Calculated properties

We ran HSE06 on Ca2MnV2O8 (C2/m) and found that its calculated density is 3.978 g cm⁻³, its average distance from each atom to its closest neighbor is 1.931 Å, its lattice parameter a is 11.10 Å, its b is 6.031 Å, its unit-cell edge length c is 4.868 Å and its β (conventional cell) is 110.7 deg.

We ran r2SCAN on Te-site I (I_Te) (12-fold site) in rhombohedral Pd20Te7 (R-3, #148) (1-in-14 replacement) and found that its lattice parameter a is 11.97 Å, its unit-cell edge length c is 11.24 Å, its average distance from the dopant site to its 12 nearest neighbors is 2.963 Å and its atomic volume change ΔΩ/Ω_0 is 0.078 %.

When tetragonal ordered LiAl0.25Ga0.75Se2 (I-4m2, #119) is calculated with MS-B86bl (remark: doubtful), the reciprocal of the direction-averaged inverse hole effective mass is 0.737 m_0.

We ran BLYP on tetragonal YFeC (P42/mmc, #131) and found that its electronic DOS in a window of about ±0.4 eV centered on the Fermi energy is 0.839 states/eV per atom, its spin polarization P close to the Fermi level is -30.34 % and its max. atomic spin moment m_s is 1.173 Bohr magnetons.

When tetragonal CeRu2P2 (I4/mmm, #139) is calculated with HSE06, the electronic DOS in a window of about ±0.4 eV centered on the Fermi energy is 0.366 states/eV per atom.

We ran HISS on the (001) facet of orthorhombic Zr2BN (Cmcm, #63) (film thickness 12.7 Å) and found that its calculated VBM–CBM gap is 0.0 eV.

We ran HSE06 on orthorhombic Ga2BiSbO8 (Cmmm, #65) (remark: doubtful) and found that its calculated largest energy gap near the Fermi level is 1.645 eV.

We ran WC on the (010) facet of monoclinic ordered Ga0.6Al0.4P0.2As0.8 (Cm, #8) (film thickness 4.0 Å) (remark: doubtful: it includes the strain energy of another functional's geometry) and found that its surface energy per unit area is 0.7 J m-2.

We ran PBEsol+SOC on Be-site Ir (Ir_Be) in zinc-blende BeS (1-in-27 replacement) and found that its net magnetic moment of the simulation cell (spin only) is 2.931 Bohr magnetons, its max. atomic spin moment m_s is 1.428 Bohr magnetons and its maximum absolute local orbital moment is 0.401 Bohr magnetons.

We ran r2SCAN on a neutral O-site vacancy (V_O) (site 4 of 7) in triclinic BaCuP2O7 (P-1, #2) (supercell size: 44 atoms) and found that its calculated HOMO-LUMO gap is 1.359 eV.

We ran PBEsol on a (101)-cut slab of Co3Ni2Al5 (thickness ≈ 11 Å, indexed as {510} in the underlying cubic cell, Cu substituted for the outermost Al) and found that its electronic DOS in a window of about ±0.2 eV centered on the Fermi energy is 0.628 states/eV per atom, its spin polarization P close to the Fermi level is -26.21 % and its max. atomic spin moment m_s is 1.365 Bohr magnetons.

We ran LDA on the (110) facet of orthorhombic TiSe (Pnma, #62) (film thickness 4.5 Å) (remark: doubtful: it includes the strain energy of another functional's geometry) and found that its surface energy per unit area is 1.4 J m-2.

We ran PBEsol on trigonal RbNaPtC6N6 (P312, #149) and found that its polycrystalline transverse sound velocity is 1.669 km/s and its Debye temperature (elastic) is 205.7 K.

We ran PBEsol on a neutral Nb-on-Ru antisite (8-fold site) in Nb2Ru3Al (P4/mmm) (24-atom cell, from the pure elements) and found that its ΔE_f is -0.3 eV.

When orthorhombic HfTi2Cu4Si4 (Imm2, #44) is calculated with PET-OMAD-S (machine-learned potential), the formation energy is -0.5 eV atom⁻¹.

When rhombohedral ordered Sb2S1.5Se0.5Te (R3m, #160) is calculated with LDA (remark: doubtful: it includes the strain energy of another functional's geometry), the formation energy is -0.2 eV atom⁻¹.

We ran r2SCAN on the (11-20) facet of trigonal Ta2TiSiC4 (P3m1, #156) (film thickness 4.9 Å) and found that its surface energy per unit area is 2.0 J m-2.

We ran HISS on the (010) facet of monoclinic CaSn2Se3 (C2/m, #12) (film thickness 19.0 Å) and found that its CBM depth below vacuum is 4.4 eV.

We ran PET-OMAD-S (machine-learned potential) on monoclinic YAgSnTe3 (P21/m, #11) (remark: without LO-TO splitting) and found that its highest optical phonon frequency at Γ is 163 cm⁻¹.

When rhombohedral NiCuSn6 (R-3, #148) is calculated with r2SCAN (remark: without LO-TO splitting), the highest optical phonon frequency at Γ is 229 cm⁻¹.

When the (110) facet of rutile MoO2 (film thickness 9.8 Å) is calculated with PBEsol, the magnetic moment per atom is 0.3 μ_B/atom.

When the (110) surface of Ti7Nb3 (C2/m) (13.0 Å film) is calculated with PBEsol, the surface energy per unit area is 2.1 J m-2.

When Co-site Mn (Mn_Co) in L21 Co2FeAl (1-in-16 replacement) is calculated with PBEsol, the electronic DOS in a window of about ±0.4 eV centered on the Fermi energy is 0.499 states/eV per atom, the spin polarization P close to the Fermi level is 5.56 %, the net magnetic moment of the simulation cell (spin only) is 37.69 Bohr magnetons and the max. atomic spin moment m_s is 2.746 Bohr magnetons.

When Pd-site Ni (Ni_Pd) (14-fold site) in orthorhombic Pd3B (Pnma, #62) (1-in-24 replacement) is calculated with PBEsol, the substitution energy is 0.5 eV.